Calculated properties

Within transition-state theory on HSE06-D3(BJ)//r²SCAN+rVV10, 1-hexyne adsorbed on a-SiO$_2$ with a surface OH coverage of 4.1 per nm² (1.45 nm² supercell, gas pressure 10 Pa) (remark: not checked against measurements; one patch of a glass that a learned potential made; the slab has a lower form) is found to have a log10 θ$_{eq}$ of the intact molecule at 250 °C, neglecting reactions of -4.1.